Calculated properties

1. adsorbate-free wurtzite-structure ZnO(10-10), ordered monolayer of the sulfonic acid C4H10O3S (R-SO3H → RSO3* + H*, R = butyl, H* on a surface anion), grafting density 2.39 molecules/nm², 2 per simulation cell: rev-vdW-DF2 (remark: this kind of calculation missed its lab check) monolayer thickness (from the uncoated surface's top atom to the molecules', not counting H) 4.6 Å
2. amorphous Ga-Zn oxide (Ga:Zn = 1:2), O atom (bonded to 1 Ga and 2 Zn; 2.60 Å from the defect) at an O vacancy holding one H (charge -1; as H on metal; the missing O was bonded to 1 Ga and 3 Zn; nearest metals Zn at 1.8 Å, Zn at 1.9 Å, Ga at 2.3 Å, Zn at 2.4 Å and Zn at 3.3 Å): r2SCAN meta-GGA (remark: not checked against measurements; a learned potential made the glass; metals trap two of the electrons, and in HSE06 such forms are almost never as stable as charge +1; includes a lasting rearrangement of the glass; without the cell's charged background, about 0.2 eV higher per unit of positive charge; with the core hole its sign may differ) initial-state O 1s binding-energy shift (relative to its element's mean in the defect-free film) -0.43 eV, initial-state O 1s binding-energy shift (relative to the same atom without the defect) -0.01 eV
3. NH$_2$/NH-terminated a-Si$_3$N$_4$, reconstructed, then dosed with HF at 1.7 nm⁻², recoil ejection of Si(NH2)2 from the surface, one run with Si(NH$_2$)$_2$ recoiling as a unit at an initial 13.83 eV along the outward normal, bound to the surface by 2 Si–N bonds, its Si starting 1.98 Å below the uppermost atom, 1.16 nm² supercell at 0 K: r2SCAN molecular dynamics (remark: a learned potential made the glass) largest displacement in the slab (as the Si(NH2)2 comes clear) 1.18 Å
4. isolated Nb atom on substrate-free single-layer h-BN with a 21.8° misorientation tilt boundary of pentagons and heptagons having homonuclear N-N bonds: rev-vdW-DF2 on r2SCAN+rVV10 geometries (remark: the same calculation in r2SCAN+rVV10 missed its lab check) binding energy (at its deepest site, against the free atom, positive if bound) 3.99 eV, energy relative to an adatom on the pristine sheet (at its deepest site) -2.96 eV
5. amorphous In-Zn mixed oxide with a molar In-to-Zn ratio of 2:1, O atom (neighbours Zn at 2.12 Å (which has 4 O), In at 2.12 Å (6 O), In at 2.19 Å (6 O), In at 2.30 Å (6 O)), no defects, quench #6, broadening = 1 eV, energy calibrated to expt. ZnO peak: r2SCAN with a full core hole (remark: not checked against measurements; a learned potential made the glass) peak cross-section of the O K-edge absorption (1st of 3 peaks) 1.20 Mb, peak cross-section of the O K-edge absorption (2nd of 3 peaks) 0.83 Mb, peak cross-section of the O K-edge absorption (3rd of 3 peaks) 0.54 Mb
6. trigonal niobium nitride (Nb$_2$N) (space group P-31m, No. 162), substitutional beryllium on the nitrogen site, lowest-energy inequivalent site: RPBE on r2SCAN geometries (remark: not checked against measurements) solution energy (against bulk Be and N2) 3.33 eV
7. gaseous SiH2Cl, name: chlorosilyl radical: binary-encounter-Bethe (BEB) theory on G0W0 levels//ωB97X-D3(BJ) (remark: not checked against measurements) total electron-impact ionization cross section at 70 eV 7.72 Å², total electron-impact ionization cross section at 100 eV 7.20 Å², total electron-impact ionization cross section at 200 eV 5.37 Å², total electron-impact ionization cross section at 500 eV 2.99 Å², total electron-impact ionization cross section at 1000 eV 1.77 Å²
8. reaction SiH3N(CH3)2* → SiH2N(CH3)2* + H* on Si-terminated PtSi(011) (axes b < a < c) precovered with 3.8 CH3 per nm², A = 1.58 nm²: RPBE//rev-vdW-DF2 (remark: any barrier to entering the layer is left out) energy of the transition state relative to the gas-phase reactant 0.82 eV
9. amorphous Ga-Zn mixed oxide with a molar Ga-to-Zn ratio of 1:5, O atom (neighbours Ga at 1.89 Å (which has 4 O), Zn at 1.92 Å (3 O), Zn at 2.06 Å (4 O), Zn at 2.29 Å (4 O); 2.72 Å from the defect) at an O vacancy (charge +2; the missing O was bonded to 1 Ga and 3 Zn; nearest metals Zn at 2.0 Å, Zn at 2.4 Å, Zn at 2.6 Å, Ga at 2.6 Å and Zn at 3.0 Å): LAK with a full core hole on r2SCAN geometries (remark: such values missed their lab check; a learned potential made the glass) shift of the onset of the O K-edge absorption (relative to the same atom without the defect) -0.40 eV, shift of the centroid of the O K-edge absorption (relative to the same atom without the defect) -0.17 eV
10. hydrogenated amorphous silicon carbide (SiC:H) with 42% H (modelled as Si40C44H60), reaction Si-H + CH3OH → Si-OCH3 + H2 of one molecule with one Si-H bond, mean over 3 typical bonds: rev-vdW-DF2 on r2SCAN+rVV10 geometries (remark: barely checked against measurements; the glass is a bond-switching model; probably about 0.2 eV too low, to judge by coupled cluster on molecules) transition-state energy (relative to the free gas and the empty glass) 2.50 eV, activation barrier (from the molecule's lowest state beside the bond) 2.17 eV
11. the reaction cyclo[C(CH3)(SiCl2)CHCHCHCH]* → (MeCp)* + SiCl2* on Sc/Si-terminated ScSi(010) (axes c < a < b): harmonic transition-state theory on optB88-vdW//rev-vdW-DF2 (remark: the same calculation in rev-vdW-DF2 missed its lab check on barriers; the path may rise further; the barrier may be far too high, as the path may not begin at the reactant's lowest pose; only an estimate, as no saddle converged; further bonds break past the saddle) log10 of the forward rate constant in s⁻¹ (200 °C) 9.8, log10 of the forward rate constant in s⁻¹ (300 °C) 10.3, log10 of the forward rate constant in s⁻¹ (400 °C) 10.7, log10 of the backward rate constant in s⁻¹ (300 °C, per site at unit coverages) -3.8
12. Si dangling bond (backed by two Si and one Ge) with added Cl near the interface of SiO2 on Si0.5Ge0.5(001) strained to Si, distance from interface 2 into the Si$_{0.5}$Ge$_{0.5}$: 0.8 Å: HSE06 hybrid DFT (remark: one site in one model; the site was built around H, so may be tight; a lower structure may be missing; not checked against measurements) binding energy (positive if bound) relative to a free Cl atom (charge 0 before and after) 3.29 eV, binding energy (positive if bound) relative to a free Cl atom (Fermi level at the VBM of Si0.5Ge0.5) 3.29 eV, binding energy (positive if bound) relative to a free Cl atom (Fermi level at mid-gap of Si0.5Ge0.5) 3.29 eV, binding energy (positive if bound) relative to a free Cl atom (Fermi level at the CBM of Si0.5Ge0.5) 2.96 eV
13. Ni segregant at the N-terminated Mo(110)/WC-type TaN(0001) coincidence interface, one solute per 1.05 nm² of interface, lattice-matched at 15:14 surface cells with a 0.4° twist, mismatch strain of 1.4% and -0.7% taken up by TaN: r2SCAN meta-GGA (remark: not checked against measurements; an idealized interface, with no sites tried inside the TaN; the fracture surfaces are metastable) free-surface segregation energy from a substitutional site in bulk Mo (negative if bound) (solute on the Mo fracture surface) -1.46 eV
14. a bilayer of WSiGeN4 (N-Ge-N-W-N-Si-N from the bottom) on MoSi2N4 midway between AbBcBbA BaAcAaB and AbBcBbA CbBaBbC stacking, sites lettered from the bottom, anions in capitals, strained to a common lattice: HSE06-D3(BJ) on r2SCAN+rVV10 geometries (remark: not checked against measurements) electrostatic potential step (vacuum above minus below) 575.7 mV
15. first intermediate in the aqueous cleavage of the Si-O bond of Si(OSiH3)3-OH (a cluster model of SiO2) by water (helped by ethylenediamine), 3 further explicit waters, etchant at 1 mol/L, associative path; at this point: adduct: B3LYP-D4/C-PCM Si-O distance (bond to the leaving group) 1.660 Å
16. zinc-blende GaP, substitutional copper on the gallium site, charge -1, spin 1/2, about C1 symmetry, nucleus: Cu with 4 P at 2.29 to 2.30 Å, part of the defect and with the most spin: HSE06 hybrid DFT net spin on the atom (in its Voronoi cell) 0.308 electrons, net s spin on the atom (in its PAW sphere) -0.001 electrons, net p spin on the atom (in its PAW sphere) 0.017 electrons, net d spin on the atom (in its PAW sphere) 0.256 electrons
17. SiH$_3$SiH$_2$ adsorbed on the Si-terminated (10-12) face of TaSi$_2$ after preadsorption of 7.9 CH$_3$ species per nm², A = 1.53 nm²: optB88-vdW//rev-vdW-DF2 (remark: the same calculation in rev-vdW-DF2 missed its lab check on clean surfaces; the surface itself rearranges; the layer rearranges into a higher form than its reference, and a lower one may exist; an adsorbed state may be short-lived; the layer has a lower arrangement that the search missed; the clean surface was searched harder than the layer) change in adsorption energy from the clean surface (positive if weaker) 0.44 eV
18. the reaction SiH4* → SiH3* + H* on Ni/Si-terminated NiSi(111) precovered with 8.6 CO per nm², 1.16 nm² cell: r2SCAN+rVV10//rev-vdW-DF2 (remark: not checked against measurements; the surface itself rearranges; the layer rearranges into a higher form than its reference, and a lower one may exist) reaction energy (each species adsorbed separately) -0.45 eV
19. diamond cubic Si, pair made of germanium on a lattice site and platinum on a lattice site, net magnetization 0 μB (q = +2), 1 μB (q = +1): DD-r2SCAN (remark: the pair isn't bound at some charges; the carrier changes its orbital on the way; such barriers missed their lab check, and real ones can be far lower) Marcus capture barrier (electron capture at charge +2) 2.09 eV, classical capture barrier from the configuration-coordinate curves (hole capture at charge +1) 0.00 eV, Marcus capture barrier (hole capture at charge +1) 0.00 eV
20. cubic calcium fluoride (CaF$_2$) (space group Fm-3m, No. 225), vacancy-assisted diffusion of substitutional cadmium on calcium sites, path: the lowest for long-range travel, charge -2: DFT (PBEsol) (remark: a rival form or path lies close; not checked against measurements) migration volume (positive if pressure raises the barrier) 11.0 Å³, slope of the migration barrier with tensile biaxial strain in the (001) plane (minimum over orientations) -158 meV/%, slope of the migration barrier with tensile biaxial strain in the (001) plane (maximum over orientations) 7 meV/%, slope of the migration barrier with tensile strain under uniaxial stress along [110] (minimum over orientations) -59 meV/%, slope of the migration barrier with tensile strain under uniaxial stress along [110] (maximum over orientations) 63 meV/%
21. second intermediate in the aqueous cleavage of the Si-Ge bond of Si(GeH$_3$)$_2$(OH)-GeH$_3$ (a cluster model of SiGe) by HF$_2$⁻ with NH$_4$⁺, 3 further explicit waters, etchant at 1 mol/L, its parts already together, associative path; at this point: with the bond broken and a new group on the center: ωB97M-V/SMD//B3LYP-D4 intrinsic atomic orbital charge on the central Si 1.17 e, intrinsic atomic orbital charge on the leaving Ge -0.35 e, Si-F Wiberg bond order (new bond) 0.59
22. amorphous Ga-Zn oxide (Ga:Zn = 1:1), O atom (bonded to 2 Ga and 1 Zn; 4.00 Å from the defect) at interstitial H (charge -1; as a hydroxyl; nearest metals Zn at 2.4 Å, Zn at 2.5 Å, Ga at 2.6 Å, Zn at 2.7 Å and Ga at 2.9 Å): r2SCAN meta-GGA (remark: not checked against measurements; a learned potential made the glass; metals trap two of the electrons; without the cell's charged background, about 0.2 eV higher per unit of positive charge; with the core hole its sign may differ) initial-state O 1s binding-energy shift (relative to its element's mean in the defect-free film) 0.05 eV, initial-state O 1s binding-energy shift (relative to the same atom without the defect) 0.13 eV
23. boundary diffusion of interstitial F along the [001]-axis Σ5 (310) symmetric tilt grain boundary in CsCl-type RuAl: RPBE (remark: not checked against measurements) segregation energy from the same defect in bulk RuAl (negative if bound) -2.62 eV
24. amorphous In-Ga mixed oxide with a molar In-to-Ga ratio of 1:2, O atom (bonded to 4 Ga; 3.44 Å from the defect) at interstitial H (charge +1; as a hydroxyl; nearest metals Ga at 2.4 Å, Ga at 2.5 Å, In at 3.0 Å, Ga at 3.2 Å and Ga at 3.3 Å): r2SCAN meta-GGA (remark: such values missed their lab check; a learned potential made the glass; includes a lasting rearrangement of the glass) quadrupole coupling C_Q of ¹⁷O 3.05 MHz, field-gradient asymmetry η 0.41
25. amorphous SiO2 with 4.1 OH per nm², band of the torsion of OH bonded to Si (one mode per cell) at the reacting site before the step O-H* + SiMe3(NEt2) → O-SiMe2(NEt2)* + CH4, 1.5 nm² cell: DFT (PBEsol) (remark: such values missed their lab check in r2SCAN+rVV10; one small patch, and a learned potential made the glass; less sure, as it couples to atoms that were held) harmonic wavenumber 566 cm-1
26. Hf-site W near the a-HfO$_2$/a-SiO$_2$ interface, a-HfO$_2$ side, 0.3 Å from interface 2, site with 7 O nearest neighbors: HISS (remark: one site in one model; the glass itself may hold the carrier; includes a wider rearrangement of the stack; not converged with the cell's size; the same calculation in HSE06 missed its lab check) transition level above valence band of amorphous HfO2 (-3/-4) 6.28 eV
27. amorphous indium gallium zinc oxide with an atomic ratio of In:Ga:Zn = 3:2:1, O atom (bonded to 3 In and 1 Zn; 2.29 Å from the defect) at interstitial H (charge +1; as a hydroxyl; nearest metals Zn at 2.3 Å, Ga at 2.4 Å, In at 2.6 Å, Ga at 3.0 Å and In at 3.0 Å): HSE06 on r2SCAN geometries (remark: such values missed their lab check; a learned potential made the glass) quadrupole coupling C_Q of ¹⁷O 3.16 MHz
28. SiO$_2$/4H-SiC stack with (0001) and (000-1) interfaces, C dangling bond (backed by three Si) with added NH2 (charge +1; spin moment 1 μB; 0.6 Å into the amorphous SiO2 from the interface at the C face (000-1) of 4H-SiC; nearest its centre are N at 0.1 Å, H at 1.0 Å and H at 1.1 Å) in a stack: PBEsol on HSE06 geometries (remark: atoms' shifts narrowly missed their lab check; one small model of the interface) initial-state O 1s binding-energy shift caused by the defect (one atom 2.8 Å from the defect's centre) 0.76 eV, initial-state C 1s binding-energy shift caused by the defect (one atom 3.1 Å from the defect's centre) 0.78 eV, initial-state O 1s binding-energy shift caused by the defect (one atom 3.1 Å from the defect's centre) 0.53 eV, initial-state Si 2p binding-energy shift caused by the defect (one atom 3.2 Å from the defect's centre) 0.50 eV, initial-state O 1s binding-energy shift caused by the defect (one atom 3.2 Å from the defect's centre) 0.59 eV, initial-state C 1s binding-energy shift caused by the defect (one atom 3.3 Å from the defect's centre) 0.57 eV
29. SiH3SiHSiH3 adsorbed on Si-terminated Mo3Si(110) precovered with 7.4 Br per nm², 1.35 nm² cell: rev-vdW-DF2 (remark: the layer rearranges into a higher form than its reference, and a lower one may exist) net Bader charge on the adsorbate 0.11 e, work function change on adsorption -0.14 eV, highest harmonic wavenumber of the adsorbate 2188 cm-1
30. amorphous indium gallium zinc oxide with an atomic ratio of In:Ga:Zn = 5:1:6, O atom (bonded to 1 In and 3 Zn; 2.97 Å from the defect) at interstitial H (charge -1; as H on metal; nearest metals Zn at 1.7 Å, Zn at 1.8 Å, Zn at 2.9 Å, Zn at 2.9 Å and In at 3.1 Å): r2SCAN meta-GGA (remark: such values missed their lab check; a learned potential made the glass; usually not the lowest form at this charge) quadrupole coupling C_Q of ¹⁷O 2.74 MHz, field-gradient asymmetry η 0.77
31. clean Si$_{0.5}$Ge$_{0.5}$(100)-p(2×2) with buckled dimers, Cl atom (bonded to Mo, and to Si of the surface) of intact adsorbed MoO2Cl2, areal coverage of 0.82 per square nanometer: r2SCAN on r2SCAN+rVV10 geometries (remark: one random arrangement of the alloy; at best metastable, as a reacted form is lower) Bader charge of Cl (ground state) -0.65 e
32. glassy InGaZnO$_4$, O atom (bonded to 1 Ga and 2 Zn; 2.66 Å from the defect) at an O vacancy holding one H (charge -1; as H on metal; the missing O was bonded to 1 In, 1 Ga and 1 Zn; nearest metals Zn at 1.7 Å, In at 1.9 Å, Ga at 2.3 Å, Ga at 2.6 Å and Ga at 3.1 Å): r2SCAN meta-GGA (remark: such values missed their lab check; a learned potential made the glass; it may ionize in a larger cell; metals trap two of the electrons, and in HSE06 such forms are almost never as stable as charge +1) quadrupole coupling C_Q of ¹⁷O 4.47 MHz, field-gradient asymmetry η 0.85